{"formula": "BaSr", "case": "(10-10)-oriented film, about 11 Å thick, with Cs for the outermost Ba", "xc": "rMS-RPBEl", "N(E) within ~0.2 eV of E_F [states/eV per atom]": 1.672}
{"formula": "Ti6CSb2", "sg": "Fm-3m", "case": "(111) surface, 19.1 Å film", "xc": "HSE12s", "N(E) within ~0.2 eV of E_F [states/eV per atom]": 0.670}
{"formula": "CaPdBi", "sg": "F-43m", "xc": "DFT-PBEsol", "N(E) within ~0.2 eV of E_F [states/eV per atom]": 0.709, "average Fermi velocity [10⁵ m/s]": 4.718, "Hill shear modulus [GPa]": 25.13, "Young's modulus (Voigt–Reuss–Hill average) [GPa]": 66.72, "c11 [GPa]": 109.8, "c12 [GPa]": 41.74}
{"formula": "(110)-oriented Co2AgAl3 surface", "sg": "P4/mmm", "case": "10.0 Å film", "xc": "DFT-PBEsol", "N(E) within ~0.2 eV of E_F [states/eV per atom]": 0.530}
{"formula": "(110)-oriented YbPb surface", "sg": "P4/mmm", "case": "5.0 Å film", "xc": "r2SCAN+SOC", "remark": "doubtful", "N(E) within ~0.2 eV of E_F [states/eV per atom]": 3.728}
{"formula": "(110)-oriented Ta2WMo3N4 surface", "sg": "P4mm", "case": "4.2 Å film", "xc": "BEEF-vdW", "N(E) within ~0.2 eV of E_F [states/eV per atom]": 0.883}
{"formula": "Y3GaSe2", "sg": "Immm", "case": "(010) surface, 11.5 Å film", "xc": "DFT-HSE06", "N(E) within ~0.2 eV of E_F [states/eV per atom]": 0.226}
{"formula": "(10-10)-oriented Zr3Au3Cu2 surface", "sg": "P-62m", "case": "11.9 Å film", "xc": "SOGGA", "N(E) within ~0.2 eV of E_F [states/eV per atom]": 1.008}
{"formula": "(11-20)-oriented LaNiCu2 surface", "sg": "R3m", "case": "4.1 Å film", "xc": "DFT-r2SCAN", "N(E) within ~0.2 eV of E_F [states/eV per atom]": 0.563}
{"formula": "(110)-oriented AgCu4 surface", "sg": "I4/mmm", "case": "7.5 Å film", "xc": "GAM", "remark": "doubtful", "N(E) within ~0.2 eV of E_F [states/eV per atom]": 0.329}
{"formula": "(001)-oriented V2Al3 surface", "sg": "P4132", "case": "11.6 Å film", "xc": "r2SCAN+D3(BJ)-ATM", "N(E) within ~0.2 eV of E_F [states/eV per atom]": 0.691}
{"formula": "Ca3Mg2In2", "case": "(001) film, about 10 Å thick (on the ordered crystal's own axes)", "xc": "DFT-PBEsol", "N(E) within ~0.2 eV of E_F [states/eV per atom]": 0.661}